First-principles data

With r²SCAN, we obtain for F at the Σ3 (112)[1-10] symmetric tilt grain boundary in fcc Al (substituting on the most open Al site, one solute atom per 0.78 nm²) (remark: this method missed its lab check; the solute relaxes over 1 Å off that site) a segregation energy from its most stable form, off the lattice sites beside an empty Al site, in bulk Al (negative if bound) of -0.40 eV.